First-principles data

compound & case & theory & remark & result \\
\hline
t-phase ZrO$_{2}$ (space group P42/nmc) with 25 cation% Ce & fully relaxed, single Zr$_{24}$Ce$_{8}$O$_{64}$ SQS & HSE06 on r2SCAN+rVV10 geometries & the same calculation in r2SCAN+rVV10 missed its lab check; the polar phase is strongly distorted & energy relative to the polar orthorhombic Pca2_1 phase -6.6 meV per formula unit \\
(101)-oriented α-cristobalite SiO$_{2}$ with 4.9 single surface silanol groups per square nanometer & etch step (*O)2SiF2 + H2S(g) → (*O)SiF2(SH) + *OH (H2S breaking the Si-O back bond; once the site has reacted with 1 HF), 1.63 nm² surface cell & HSE06-D3(BJ)//r2SCAN+rVV10 with a CCSD(T) cluster correction & r2SCAN+rVV10 missed its lab check on barriers; a higher saddle may lie on the way & E$_{act}$ (adsorbed reactants → TS) 2.13 eV; barrier height relative to the separated reactants 1.63 eV; reverse activation barrier 1.07 eV \\
AlH3 adsorbed on Ru(0001) & - & rev-vdW-DF2 & - & shortest interfacial Al–Ru bond, adsorbate Al to surface Ru 2.55 Å; shortest interfacial H–Ru bond, adsorbate H to surface Ru 1.69 Å; longest Al–H bond in the adsorbed species 1.92 Å \\
NH$_{2}$-covered Al-terminated Al$_{3}$Ti(110) & surface cell area 1.4 nm² & r2SCAN+rVV10//rev-vdW-DF2 & not checked against measurements; the surface itself rearranges; may be far too high, as forms that rebuild the surface were set aside & average formation energy per adsorbate at a coverage of 12.9 nm⁻², relative to gas-phase NH$_{3}$ and H$_{2}$ -0.73 eV; average formation energy per adsorbate at a coverage of 15.0 nm⁻², relative to gas-phase NH$_{3}$ and H$_{2}$ -0.42 eV \\